Simulation summary

| formula | symmetry | case | theory | remark | result |
|---|---|---|---|---|---|
| NH$_{3}$-assisted hydrolysis of the Si–F bond in Si(OH)$_{3}$-F in aqueous solution | - | 3 further explicit waters, etchant at 1 mol/L, associative path | DLPNO-CCSD(T)/CBS//B3LYP-D4 plus ωB97M-V/SMD solvation | this method missed its lab check; the change with temperature is unreliable | log10 of the Eyring rate per bond in s⁻¹ (80 °C, 1 mol/L of etchant) 4.8 |
| zincblende gallium arsenide | - | Ge substitutional on Ga, charge +1 | r²SCAN | - | on-site force constant of Ge (in any direction) 11.4 eV/Å² |
| 2H-MoS2 (P63/mmc) with P on 1% of the S sites (3.7×10²⁰ cm⁻³) | - | bulk layered crystal, periodic array of neutral dopants, at the undoped r2SCAN+rVV10 lattice, no spin-orbit coupling | TASK on r2SCAN+rVV10 geometries | not checked against measurements | Fermi level below the valence band edge (undoped host with as many holes in rigid bands) 0.252 eV; density of states at the Fermi level (undoped host with as many holes in rigid bands) 2.2e+21 per eV per cm³ |
| single gas-phase pair of neutral Ca and Y atoms | - | lowest electronic state found, relative to the separate atoms | scalar-relativistic Hartree-Fock | not checked against measurements | interaction energy (0.6 Å apart) 820.0 eV; interaction energy (0.7 Å apart) 513.7 eV; interaction energy (0.8 Å apart) 330.5 eV; interaction energy (0.9 Å apart) 214.9 eV; interaction energy (1 Å apart) 143.4 eV; interaction energy (1.1 Å apart) 97.67 eV |
| Si-O hydrolysis step in acidic wet etching of low-k OSG (modeled by the Si(CH$_{3}$)$_{2}$F-OSiH$_{3}$ cluster) with aqueous H$_{3}$O⁺ | - | 3 further explicit waters, etchant at 1 mol/L, associative path | LC-ωPBE-D3(BJ)/SMD//B3LYP-D4 | this method missed its lab check; the change with temperature is unreliable; probably too high, as the hydronium must stay beside the bond | log10 of the Eyring rate per bond in s⁻¹ (80 °C, 1 mol/L of etchant) -3.5; log10 of the Eyring rate per bond in s⁻¹ (160 °C, 1 mol/L of etchant) -2.3 |
| c-silicon | - | defect pair of a substitutional Zn impurity and a H interstitial defect, charge 0, spin 1/2, about C1 symmetry, nucleus: Si with 4 Si at 2.36 to 2.37 Å, 3.76 Å from the atom with the most spin | DD-PBE0 on HSE06 geometries | probably depends on the cell's size; the isotropic part lacks core polarization | isotropic ²⁹Si hyperfine coupling a -7.68 MHz; axial ²⁹Si hyperfine coupling b (A∥ = a + 2b) -4.03 MHz |
| reaction 3 MoO2Br2(g) + 10 SiCl4(g) + 20 H2(g) → Mo3Si(s) + 3 SiBr2(g) + 6 SiO(g) + 40 HCl(g) | - | - | CCSD(T) with measured sublimation enthalpies and rev-vdW-DF2's formation energy of the solid | - | reaction enthalpy at 298 K 35.87 eV |
| wurtzite gallium nitride | P6$_{3}$mc, no. 186 | antisite Ga on the N sublattice, net spin 0 μB at charge +4 and 1 μB at charge +3 | r²SCAN | one charge is never the lowest (negative U); such values missed their lab check | emission width at 0 K (electron capture at charge +4) 0.38 eV |
| polar orthorhombic (Pca21) ZrO$_{2}$ with Sc on 6.25% of the cation sites and compensating vacancies on 1.56% of the O sites | - | (001) film at +1% biaxial strain, one quasi-random Zr30Sc2O63 cell, single domain, axis 1 the long one and 3 along the polarization as counted from fluorite | r2SCAN+rVV10 | not checked against measurements | elastic constant C44 79 GPa; elastic constant C55 74 GPa; elastic constant C66 105 GPa |
| Co/1T-ZrS$_{2}$ monolayer with one upper-face S monovacancy (one Co atom, no substrate) | - | - | RPBE on r2SCAN+rVV10 geometries | the same calculation in r2SCAN+rVV10 missed its lab check | binding energy (at its deepest site, against the free atom, positive if bound) 4.11 eV; energy relative to the free atom (at the transition state for passing through) -1.67 eV; energy relative to an adatom on the pristine sheet (at its deepest site) -0.75 eV; energy relative to an adatom on the pristine sheet (at the transition state for passing through) 1.69 eV |
| cyclo[CH(SiH)CHCHCHCH]* → cyclo[CH(Si)CHCHCHCH]* + H* on Si-terminated tetragonal MoSi$_{2}$(112) | - | - | rev-vdW-DF2 | not checked against measurements; the surface itself rearranges | reaction energy (each species adsorbed separately) -0.13 eV |
| W-site-doped 2H-WS$_{2}$ (P63/mmc) with an atomic ratio Nb/(W + Nb) of 3.12% (5.7×10²⁰ cm⁻³) | - | bulk layered crystal, periodic array of neutral dopants, at the undoped r2SCAN+rVV10 lattice, no spin-orbit coupling | TASK on r2SCAN+rVV10 geometries | not checked against measurements | Fermi level below the valence band edge (undoped host with as many holes in rigid bands) 0.371 eV; density of states at the Fermi level (undoped host with as many holes in rigid bands) 2.5e+21 per eV per cm³ |
| gas-phase ion-pair formation e⁻ + SiMe2Br2 → SiMe2Br⁺ + Br⁻ + e⁻ | - | - | ωB97M-V//ωB97X-D3(BJ) | not checked against measurements | thermochemical threshold energy at 0 K 7.49 eV |
| polar orthorhombic (Pca21) ZrO$_{2}$ with La on 6.25% of the cation sites and compensating vacancies on 1.56% of the O sites | - | (111) film at 0% biaxial strain, one quasi-random Zr30La2O63 cell | r2SCAN+rVV10 | not checked against measurements | lattice constant a 5.297 Å; lattice constant b 5.088 Å; lattice constant c 5.134 Å |
| hcp Ru(0001) / 4 atomic planes of CsCl-type NiAl(110) / hcp Ru(0001) junction | - | listed from the bottom up, matched at 13:7:13 surface cells, strained by up to 1.5%, close-packed rows parallel | r²SCAN | an idealized interface | interlayer spacing (between the NiAl and the upper Ru) 2.19 Å; shortest Al-Ru distance (between the NiAl and the upper Ru) 2.53 Å; shortest Ni-Ru distance (between the NiAl and the upper Ru) 2.56 Å |
| 4H-SiC | P63mc | interstitial F next to interstitial O, 4H polytype, charge 0, spin 1/2, about Cs symmetry, nucleus: O with 1 C at 1.40 Å and 2 Si at 1.75 to 1.76 Å, part of the defect, 1.4 Å from the atom with the most spin | DD-PBE0 on HSE06 geometries | this charge is never the stable one | isotropic ¹⁷O hyperfine coupling a -29.4 MHz; axial ¹⁷O hyperfine coupling b (A∥ = a + 2b) -10.1 MHz; quadrupole coupling eQVzz/h of ¹⁷O 8.43 MHz; net spin on the atom (in its Voronoi cell) 0.058 electrons |
| the gas-phase reaction SeMe(CF3) → SeMe + CF3 | - | - | a collision-limit estimate on ωB97M-V//PBE0-D3(BJ) | not checked against measurements | log10 of an upper bound on the high-pressure rate constant in s⁻¹ (200 °C) -11.5; log10 of an upper bound on the high-pressure rate constant in s⁻¹ (300 °C) -6.3; log10 of an upper bound on the high-pressure rate constant in s⁻¹ (400 °C) -2.6 |
| solid C3H6Cl6Ge3 (SMILES [Cl][Ge]1([Cl])[CH2][Ge]([Cl])([Cl])[CH2][Ge]([Cl])([Cl])[CH2]1) | - | molecular crystal, space group P-1, 2 formula units per primitive cell, hypothetical packing copied from the Si analogue | rev-vdW-DF2 | this method missed its lab check on differences between like compounds; this functional's sublimation energies depend on the pseudopotentials | static sublimation energy (no vibrations) 115.7 kJ/mol; sublimation enthalpy at 298 K 111.1 kJ/mol; energy to separate the crystal into unrelaxed molecules 123.1 kJ/mol; energy change of a free molecule on relaxing from its shape in the crystal -7.4 kJ/mol |
| amorphous Ta$_{2}$O$_{5}$ with 4.7×10¹⁴ OH/cm² | - | reaction Ru(EtCp)2 → Ru(EtCp)* + EtCp* (Ru(EtCp)2 = bis(ethylcyclopentadienyl)ruthenium), 1.27 nm² cell, gas at 10 Pa | transition-state theory on rev-vdW-DF2//r2SCAN+rVV10 | this method missed its lab check on sticking probabilities; a lower path may exist; one patch of a glass that a learned potential made; the product can fall back, so it assumes a further step that takes 1 s; the slab has a lower form; with estimated vibrations | log10 of the net rate per site in s⁻¹, ignoring competing reactions (150 °C) -32.0; log10 of the net rate per site in s⁻¹, ignoring competing reactions (250 °C) -28.8; log10 of the net rate per site in s⁻¹, ignoring competing reactions (350 °C) -26.6; log10 of the net rate per site in s⁻¹, ignoring competing reactions (450 °C) -25.1 |
| β-silicon nitride | - | defect pair of a C substitutional on N and an O interstitial defect, charge +2, spin 1/2, on the N site with 3 Si at a mean 1.73 Å, about C1 symmetry, nucleus: Si with 4 N at 1.71 to 1.94 Å, 2.79 Å from the atom with the most spin | HSE06 | the isotropic part lacks core polarization | isotropic ²⁹Si hyperfine coupling a -56.9 MHz; axial ²⁹Si hyperfine coupling b (A∥ = a + 2b) -4.57 MHz |
| Sc(CH$_{3}$C(CH$_{2}$)CH$_{3}$)Br$_{2}$/Al$_{3}$Sc(111) (Al/Sc-terminated) | - | - | RPBE//rev-vdW-DF2 | the same calculation in rev-vdW-DF2 missed its lab check | formation energy (against Sc(s), HBr(g), CH4(g) and H2(g)) -0.92 eV |
| gas-phase dissociative ionization e⁻ + HfCl3(NEtMe) → HfCl3⁺ + NEtMe + 2 e⁻ | - | - | B2GP-PLYP-D3(BJ)//ωB97X-D3(BJ) | not checked against measurements | thermochemical threshold energy at 0 K 12.11 eV |
| Mg and Zr co-doped wurtzite GaN (12.5% and 12.5% of cation sites, respectively) | - | stress-free, one quasi-random Ga36Mg6Zr6N48 cell | r2SCAN+rVV10 | not checked against measurements | lattice constant a 3.262 Å; lattice constant c 5.195 Å |
| 2H-WSe2 | P63/mmc | F on Se's site | r2SCAN+rVV10 with HSE06 band edges | such peaks were too low in GaN; this method missed its lab check on levels | emission peak if radiative (hole capture at charge 0) 0.43 eV |